The nearest metal to an H on metal at interstitial H (charge -1) in amorphous In-Ga-Zn oxide (In:Ga:Zn = 1:3:2) was studied in r2SCAN ΔSCF (remark: not checked against measurements; a learned potential made the glass; some sites include a lasting rearrangement of the glass; most sites probably have a lower form), where its 1σ width of the Ga 2p core-level shift (CLS) distribution for the 6 sites where that species is Ga equals 0.29 eV and its 1σ width of the In 3d core-level shift (CLS) distribution for the 4 sites where that species is In equals 0.36 eV.
Within CCSD(T) with measured sublimation enthalpies and rev-vdW-DF2's formation energy of the solid, the gas-to-solid reaction forming one NiSi2(s) from Ni(PF3)4(g) and 2 SiH4(g), with 4 PF3(g) and 4 H2(g) as by-products is found to have a ΔH_298K for the reaction of 0.24 eV.
aluminum (Al) (space group Fm-3m) (in shear on (001) along [100], other stresses relaxed) was studied in r2SCAN meta-GGA (remark: past the first instability in r2SCAN), where its shortest interatomic distance d(Al–Al) at the highest stress for pairs that were neighbours before straining equals 2.67 Å and its longest Al–Al bond length at peak stress (bonds as defined in the unstrained crystal) equals 3.16 Å.
An O atom (bonded to 2 In and 2 Ga; 3.25 Å from the defect) at an O vacancy (charge +2; the missing O was bonded to 1 In, 1 Ga and 1 Zn; nearest metals In at 2.8 Å, Zn at 2.9 Å, Ga at 3.1 Å, In at 3.3 Å and Ga at 3.5 Å) in amorphous In-Ga-Zn oxide (In:Ga:Zn = 2:3:1) was studied in HSE06 on r2SCAN geometries (remark: such values missed their lab check; a learned potential made the glass; includes a lasting rearrangement of the glass), where its ¹⁷O QCC (C_Q) equals -4.18 MHz.
HfCl4 adsorbed on a full inhibitor layer of benzotriazole (bound by benzotriazole + OH* → C6H4N3* + H2O; 2.1 per nm²), less one molecule per cell, on amorphous SiO2 with 4.1 OH per nm² (1.45 nm² cell, gas at 10 Pa) was studied in transition-state theory on HSE06-D3(BJ)//r2SCAN+rVV10 (remark: not checked against measurements; one patch of a glass that a learned potential made; the reference layer relaxed to a lower form; the slab has a lower form; with estimated vibrations), where its log10 of the equilibrium fractional coverage by the intact molecule at 250 °C, ignoring reactions equals -0.1.
Within r2SCAN+rVV10, the reaction [C5H7O2]* + Mo(CO)6 → [C5H7O2]Mo(CO)5* + CO at a full inhibitor layer of acetylacetone (enol) (bound by Hacac + NH2* → C5H7O2* + NH3; 3.4 per nm²), less one molecule per cell, on amorphous Si3N4 with 4.3 NH2 and 4.3 NH per nm² (1.16 nm² cell) (remark: not checked against measurements; its edge-sharing tetrahedra may be unusually reactive; one patch of a glass that a learned potential made; the slab has a lower form) is found to have an adsorbed-product state energy with respect to the isolated reactants of -0.08 eV and a reaction energy from the separated reactants to the separated products of 0.08 eV.
Within B2GP-PLYP-D3(BJ)//ωB97X-D3(BJ), gaseous Rh(allyl)(CO)2 (name: (allyl)dicarbonylrhodium) (remark: not checked against measurements) is found to have an ionization energy without geometry relaxation of 8.31 eV, an adiabatic ionisation potential (AIP) of 8.16 eV, an adiabatic electron affinity (AEA) of 0.44 eV and an E(neutral) − E(anion) at the anion's equilibrium geometry of 1.02 eV.
Within HSE06 on r2SCAN geometries, an O atom (bonded to 1 In and 2 Ga at 1.81 to 2.07 Å) in amorphous InGaZnO4 of low density (4.75 g/cm³) (defect-free, quenched sample 4) (remark: such values missed their lab check; a learned potential made the glass) is found to have a ¹⁷O QCC (C_Q) of 6.25 MHz.
Within PBEsol on rescaled r2SCAN geometries (VASP), C on P's site at the antiphase boundary on (110) in GaP (space group F-43m) (after sliding sideways from the ideal structure, charge -1, relative to its site in the bulk) (remark: not checked against measurements; the reference site may not be converged) is found to have an E_site at d = 1.0 Å from the fault center (neighbors: 1 P, 3 Ga) of -0.090 eV and an E_site at d = 2.9 Å from the fault center (next to 4 Ga) of -0.077 eV.
wurtzite ZnO alloyed with Be at 25% of the cation sites ((0001) film at 0% biaxial strain, one quasi-random Zn36Be12O48 cell) was studied in DFT-LDA (remark: not checked against measurements), where its vL along c at constant D equals 7.12 km s⁻¹.
Within harmonic transition-state theory on r2SCAN+rVV10//rev-vdW-DF2, Co(CH2CHCH2)(ads) → Co(CH2CHCH)(ads) + H(ads) on CoAl(110) with mixed Al/Co termination (remark: the same calculation in rev-vdW-DF2 missed its lab check on barriers; the energy of spin polarization is rev-vdW-DF2's; may be too high, as its change with spin is borrowed; the slab's lower magnetic state isn't used) is found to have a common logarithm of the rate constant of the back reaction in s⁻¹ per site, at 300 °C and unit coverages of 9.3.
the dissociation step *Al(CH3)3 → *Al(CH3)2 + *CH3 on Al/Ru(0001) with 13.8 Al atoms per nm² already on the surface (1.02 nm² cell) was studied in harmonic transition-state theory on rev-vdW-DF2 (remark: this method missed its lab check on clean surfaces' barriers; an adsorbed state may be short-lived; the surface itself rearranges; may be too fast, as any rise to the separated fragments isn't counted), where its log10(kf/s⁻¹) at 200 °C equals 11.8, its log10(kf/s⁻¹) at 300 °C equals 12.1 and its log10(kf/s⁻¹) at 400 °C equals 12.2.
Within B2GP-PLYP-D3(BJ)//ωB97X-D3(BJ), the reaction PF2Cl(g) → PFCl(g) + F(g) (remark: not checked against measurements) is found to have a bond dissociation energy D_0 of 5.21 eV.
gaseous Mo(PhEt)(CO) (name: carbonyl(ethylbenzene)molybdenum) was studied in ωB97M-V without VV10//ωB97X-D3(BJ), where its dipole moment equals 2.51 D.
A C atom (in C4H10O3P; bonded to 3 H and C) of reacted BuPO3H2 (split into C4H10O3P (on Hf) and H (on O)) on hydroxylated monoclinic HfO2(-111), with 2.3 terminal OH and 2.3 bridging OH per nm² (coverage 0.76 per nm²) was studied in PBEsol ΔSCF on r2SCAN+rVV10 geometries (remark: not checked against measurements; other products may be lower), where its core-level C 1s binding-energy shift (relative to C bonded to 3 H and C in gaseous BuPO3H2) equals -0.31 eV.
Within B2GP-PLYP-D3(BJ)//ωB97X-D3(BJ), the gas-phase dissociative electron attachment e⁻ + SiMe2(nPr) → SiMe2⁻ + nPr (remark: not checked against measurements) is found to have a thermochemical reaction threshold ΔE(0 K) of 2.12 eV.
Within rev-vdW-DF2//r2SCAN+rVV10, the reaction Cl* + H* → HCl(g) (recombinative desorption) at the two atoms of the upper terrace's last dimer (Si-Cl and Si-H) on otherwise clean Si(001)-2×1 with rebonded SB steps (4.73 nm² cell) (remark: r2SCAN+rVV10 missed its lab check on barriers; a lower path may exist; no saddle was found; other bonds change too; the steps were kept buckled, though a level form with spins is lower in some methods) is found to have a forward reaction barrier, Ea,fwd of 2.56 eV and an overall energy barrier including desorption (largest rise from any state to a later one) of 2.56 eV.
Within HISS, hydrogen interstitial (H_i) in a-In-Ga-Zn-O with In:Ga:Zn = 1:3:6 (154-atom sample no. 8, Fermi level at the conduction band minimum, against ½H2) (remark: a learned potential made the glass; not checked against measurements; includes a lasting rearrangement of the glass) is found to have an energy of formation at the most favourable site as a hydroxyl group with two neighbouring trapped electrons (charge -1) of -0.01 eV.
gaseous ZnH(OEt) (name: ethoxohydridozinc) was studied in CCSD(T)//ωB97X-D3(BJ) (remark: not checked against measurements; the ion is at best metastable), where its adiabatic electron affinity (AEA) equals -0.09 eV and its E(neutral) − E(anion) at the anion's equilibrium geometry equals 0.83 eV.
the transition state of the gas-phase oxidative addition Ru(tmm)(CO)2 + N2H4 → Ru(NH2)2(tmm)(CO)2 (singlet path; tmm: trimethylenemethane) was studied in ωB97X-D3(BJ) (remark: spin-contaminated), where its imaginary frequency ν‡ (absolute value) equals 975 cm^-1, its Hirshfeld partial charge summed over the first reactant's atoms equals 0.07 e and its magnitude of the net spin population on the first reactant's atoms equals 0.41.
Within B2GP-PLYP-D3(BJ)//ωB97X-D3(BJ), gaseous MoCp⁻ (septet, anion of: (cyclopentadienyl)molybdenum) is found to have an electronic energy of the triplet relative to the septet of 0.51 eV.
polar o-Hf0.5Zr0.5O2 with 6.25% of the cations replaced by Sm and 1.56% of the O sites left vacant as compensation (stress-free, one quasi-random Hf15Zr15Sm2O63 cell, uniform polarization reversal through the tetragonal structure) was studied in r2SCAN+rVV10 (remark: not checked against measurements; the tetragonal structure is distorted), where its polarisation switching barrier equals 53.1 meV per formula unit, its reaction energy of polarization switching, E_final − E_initial, without dopant rearrangement equals 27.2 meV per formula unit and its Ps along c (ΔP/2) equals 48.4 μC/cm².
Within HSE06 on r2SCAN geometries, an H atom (of a hydroxyl; nearest O at 0.990 and 1.69 Å; its O has Zn at 2.06 Å (which has 4 O), In at 2.21 Å (5 O), In at 2.37 Å (5 O)) at interstitial H (charge -1; as a hydroxyl; nearest metals Zn at 2.3 Å, Zn at 2.4 Å, Ga at 2.5 Å, In at 2.7 Å and In at 3.0 Å) in amorphous In-Ga-Zn oxide (In:Ga:Zn = 1:2:1) (remark: such values missed their lab check, which had only other elements; a learned potential made the glass; metals trap two of the electrons, and in HSE06 such forms are almost never as stable as charge +1) is found to have a ²H NMR quadrupolar coupling parameter C_Q of 0.219 MHz and an EFG asymmetry parameter η of 0.08.
Within r2SCAN+rVV10, a free-standing (001) film of 6 cation layers cut from monoclinic (P21/c) Hf0.5Zr0.5O2 (Hf and Zr in alternate planes, 2×1 cell, bare) (remark: not checked against measurements) is found to have a d_1,2 (cation layers numbered from the higher-E_vac surface) of 2.565 Å, a d_2,3 (cation layers numbered from the higher-E_vac surface) of 2.640 Å, a d_3,4 (cation layers numbered from the higher-E_vac surface) of 2.637 Å, a d_4,5 (cation layers numbered from the higher-E_vac surface) of 2.640 Å and a d_5,6 (cation layers numbered from the higher-E_vac surface) of 2.647 Å.
Al2CaGe2 (space group P-3m1) (r2SCAN structure) was studied in HSE06 + Boltzmann transport with a constant mean free path (remark: not checked against measurements; its Fermi surface is small, so slight doping could change this greatly), where its three-axis average of the transverse orbital MR at a field-mean free path product of 100 T nm equals 7.1 %, its three-axis average of the transverse orbital MR at a field-mean free path product of 1000 T nm equals 290 %, its orbital LMR at B × MFP = 100 T nm (mean of three axes) equals 2.1 % and its orbital LMR at B × MFP = 1000 T nm (mean of three axes) equals 20 %.
Within HSE06 on r2SCAN+rVV10 geometries, antipolar orthorhombic (Pbca) Hf0.5Zr0.5O2 with Gd on 12.5% of the cation sites and Nb on 12.5% of the cation sites (stress-free, one quasi-random Hf12Zr12Gd4Nb4O64 cell) (remark: not checked against measurements) is found to have an E − E_Pca2_1 of -3.1 meV per formula unit.
Within rev-vdW-DF2, SiCl3OCH3 on Si-terminated TaSi2(10-12) (remark: this method missed its lab check on binding energies) is found to have a harmonic-oscillator adsorption free energy at 10 Pa, 200 °C of 0.78 eV, a harmonic-oscillator adsorption free energy at 10 Pa, 300 °C of 1.03 eV and a harmonic-oscillator adsorption free energy at 10 Pa, 400 °C of 1.29 eV.
H migration by the interstitial mechanism in V2N (space group P-31m) was studied in RPBE on rescaled r2SCAN geometries (remark: not checked against measurements; reaching this path from the most stable site may cost more), where its migration barrier for 3D diffusion without ZPE correction equals 1.22 eV and its energy barrier to diffusion in 3D with zero-point vibrational energy from r2SCAN equals 1.27 eV.
Within PBEsol on r2SCAN geometries, the mean line of the regular W atoms inside the electrode in a stack of amorphous SiO2 between W(110) electrodes with 1.8 more O per nm² (remark: one small model of the interface; the stack has a lower, rebuilt form) is found to have an atom-to-atom standard deviation σ of the W 4f chemical shift (initial state) of 0.02 eV.
the non-polar Pbcn phase of HfO2 with 37.5% of the cations replaced by Ti (stress-free, one quasi-random Hf20Ti12O64 cell) was studied in r2SCAN+rVV10, where its average Bader charge per Ti atom equals 2.37 e, its average Bader charge per Hf atom equals 2.73 e and its average Bader charge per O atom equals -1.30 e.
Within ωB97M-V//ωB97X-D3(BJ), the gas-phase dissociation MgFCl → MgCl + F (remark: not checked against measurements) is found to have a bond dissociation energy D_0 of 5.99 eV.
H adatom on clean IrO2(110) (coverage 0.83 per nm²) was studied in r2SCAN+rVV10 (remark: the thin slab distorts), where its shortest adsorbate–surface H–O distance equals 0.96 Å.